Calculated properties

RbCuSn3 (I4mm) was studied in r²SCAN, where its atomic volume equals 27 Å³ per atom.
A neutral Zn vacancy defect in CdZnTe2 (I-42d, no. 122) was studied in r²SCAN, where its vacancy-induced change in total magnetic moment equals 0.00 μ_B.
Within HSE, Zn2SnS4 (I-42m, no. 121) is found to have a calculated smallest direct band-gap energy Eg,dir of 2.80 eV and a calculated band gap in the presence of spin-orbit coupling of 2.78 eV.
A neutral Sc vacancy defect in ScPt7 (Fm-3m, no. 225) (Sc-rich regime) was studied in r²SCAN, where its E_form equals 4.2 eV.
The (010) face of ScSe2S (Cmcm, no. 63) was studied in r²SCAN (remark: on (010), nearest to Se), where its energy barrier for dissociating gaseous H2 on the surface (r²SCAN) equals 2.078 eV, its EFS(H2 dissociation, adjacent fragments, r²SCAN) equals 1.14 eV and its ETS for H2 dissociation in r2SCAN equals 2.08 eV.
Interstitial F in CaTa4O11 (P6322) was studied in r2SCAN, against HSE06's band edges, where its acceptor level above the VBM equals 1.82 eV and its deepest defect energy level (above the VBM or below the CBM, whichever is closer) equals 1.82 eV.
Within r²SCAN, DyCuGe (P6_3mc, no. 186) is found to have a degree of elongation of the equilibrium particle shape of 1, a Wulff shape flatness of 1.18, an average surface energy of the equilibrium crystal shape of 1.41 J/m2, an E_f of a 5 nm nanoparticle of -0.564 eV atom⁻¹ and an equilibrium crystal shape (ECS) sphericity Ψ of 0.94.
RhV2S4 (C2/m, no. 12) was studied in r2SCAN+rVV10, where its formation enthalpy equals -1.1 eV atom⁻¹.